First-principles data

HSE06+SOC run on tellurium (space group #148), n-type carriers finished: highest power factor over relaxation time (with a coefficient of at least 100 microvolt per K, 300 K) = 41 ×10¹⁰ W/(m K² s)
HSE06+SOC run on GaSiS3 (space group P-31m), electrons finished: highest power factor over relaxation time (300 K) = 12 ×10¹⁰ W/(m K² s), highest power factor over relaxation time (600 K) = 32 ×10¹⁰ W/(m K² s), highest power factor over relaxation time (900 K) = 53 ×10¹⁰ W/(m K² s)
r2SCAN+SOC run on Ca2Bi2O5 (space group #2), hole carriers (remark: The holes are so heavy that they may hop rather than move in bands, which the calculation assumes) finished: highest power factor over relaxation time (300 K) = 3.9 ×10¹⁰ W/(m K² s), highest power factor over relaxation time (600 K) = 4.4 ×10¹⁰ W/(m K² s), highest power factor over relaxation time (900 K) = 4.0 ×10¹⁰ W/(m K² s)
r2SCAN+SOC run on C24H20BRb (space group I-42m), holes (remark: The holes are so heavy that they may hop rather than move in bands, which the calculation assumes) finished: highest power factor over relaxation time (300 K) = 6.2 ×10¹⁰ W/(m K² s), highest power factor over relaxation time (600 K) = 5.1 ×10¹⁰ W/(m K² s), highest power factor over relaxation time (900 K) = 4.6 ×10¹⁰ W/(m K² s)
r2SCAN+SOC run on Ba3Ta2O8 (space group R-3m), holes (remark: The holes are so heavy that they may hop rather than move in bands, which the calculation assumes) finished: highest power factor over relaxation time (300 K) = 19 ×10¹⁰ W/(m K² s), highest power factor over relaxation time (600 K) = 19 ×10¹⁰ W/(m K² s), highest power factor over relaxation time (900 K) = 17 ×10¹⁰ W/(m K² s)
r2SCAN+SOC run on BaAl2Se4 (space group #66), hole carriers finished: highest power factor over relaxation time (300 K) = 8.8 ×10¹⁰ W/(m K² s), highest power factor over relaxation time (600 K) = 20 ×10¹⁰ W/(m K² s), highest power factor over relaxation time (900 K) = 26 ×10¹⁰ W/(m K² s)
r2SCAN+SOC run on Ba3PdAl10O20 (space group #12), n-type carriers (remark: The electrons are so heavy that they may hop rather than move in bands, which the calculation assumes) finished: highest power factor over relaxation time (300 K) = 0.57 ×10¹⁰ W/(m K² s), highest power factor over relaxation time (600 K) = 0.36 ×10¹⁰ W/(m K² s), highest power factor over relaxation time (900 K) = 0.45 ×10¹⁰ W/(m K² s)
r2SCAN+SOC run on BaAg2SiTe3S (space group #8), hole carriers (remark: The undoped crystal's own electrons and holes change the coefficient by 10 μV/K or more up to 10¹⁸ per cm³ at 900 K, and the second set's often at heavier doping and lower temperature too. Those values hang on the gap, and on giving electrons and holes the same relaxation time. r2SCAN usually makes a gap too narrow. HSE06 gives these bands a gap of 1.28 eV) finished: highest power factor over relaxation time (with a coefficient of at least 100 microvolt per K, 300 K) = 2.7 ×10¹⁰ W/(m K² s), highest power factor over relaxation time (with a coefficient of at least 100 microvolt per K, 600 K) = 7.8 ×10¹⁰ W/(m K² s), highest power factor over relaxation time (with a coefficient of at least 100 microvolt per K, 900 K) = 23 ×10¹⁰ W/(m K² s)
r2SCAN+SOC run on As2SeS2 (space group R-3m), electrons (remark: The undoped crystal's own electrons and holes change the coefficient by 10 μV/K or more up to 10¹⁹ per cm³ at 900 K, and the second set's often at heavier doping and lower temperature too. Those values hang on the gap, and on giving electrons and holes the same relaxation time. r2SCAN usually makes a gap too narrow. HSE06 gives these bands a gap of 1.16 eV) finished: highest power factor over relaxation time (with a coefficient of at least 100 microvolt per K, 300 K) = 10 ×10¹⁰ W/(m K² s)
HSE06+SOC run on Cu2ZnSiSe2S2 (space group #42), n-type carriers finished: highest power factor over relaxation time (300 K) = 4.5 ×10¹⁰ W/(m K² s), highest power factor over relaxation time (600 K) = 18 ×10¹⁰ W/(m K² s), highest power factor over relaxation time (900 K) = 39 ×10¹⁰ W/(m K² s)
HSE06+SOC run on KCuO2 (space group Cmcm), holes finished: highest power factor over relaxation time (300 K) = 20 ×10¹⁰ W/(m K² s), highest power factor over relaxation time (600 K) = 35 ×10¹⁰ W/(m K² s), highest power factor over relaxation time (900 K) = 41 ×10¹⁰ W/(m K² s)
r2SCAN+SOC run on Ag2ZnSiTe4 (space group #82), hole carriers (remark: The undoped crystal's own electrons and holes change the coefficient by 10 μV/K or more up to 10¹⁸ per cm³ at 900 K, and the second set's often at heavier doping and lower temperature too. Those values hang on the gap, and on giving electrons and holes the same relaxation time. r2SCAN usually makes a gap too narrow. HSE06 gives these bands a gap of 1.38 eV) finished: highest power factor over relaxation time (300 K) = 6.1 ×10¹⁰ W/(m K² s), highest power factor over relaxation time (600 K) = 21 ×10¹⁰ W/(m K² s), highest power factor over relaxation time (900 K) = 36 ×10¹⁰ W/(m K² s)